According to vdW-DF3-opt2, ZnMoS4 (space group I-4) has a magnetic moment of 0.00 μB/atom.
According to DFT-r2SCAN, LuGeO3 (space group P41212) has a density of 7.51 g/cm³, an energy above competing phases of 68 meV/atom and a cohesive energy of 6.10 eV/atom.
At the DFT-r2SCAN level, the (10-10) face of trigonal Bi<sub>6</sub>Au<sub>11</sub>ReSb<sub>12</sub>Te<sub>6</sub> (space group P-3, #147) shows a surface energy of 0.48 J/m2.
According to band alignment in G0W0 (on r2SCAN's bands), the (100) surface of TiNb6MoO20 (space group Pm) (remark: from the mean of two faces 0.6 eV apart) has an ionisation energy by G0W0 of 8.21 eV and an electron affinity by G0W0 at the most stable face of 4.83 eV.
According to DFT-r2SCAN, tetragonal Ni<sub>2</sub>LaAs<sub>2</sub> (space group I4/mmm, #139) has a bulk modulus of 93 GPa.
According to DFT-r2SCAN, triclinic Sn<sub>3</sub>Be<sub>2</sub>Se<sub>3</sub>S<sub>3</sub>Cl<sub>4</sub> (space group P-1, #2) has a formation energy of -0.91 eV/atom.
According to DFT-r2SCAN, K7AgCrV8Te7O48 (space group P3) has a magnetic moment of 0.00 μB/atom.
At the the study of a defect (r2SCAN+rVV10, against HSE06's band edges) level, a H interstitial defect (H<sub>i</sub>) in orthorhombic Ca<sub>3</sub>SbAs (space group Pnma, #62) shows a defect's formation energy in mid-gap, under the growth that favours it of 1.20 eV.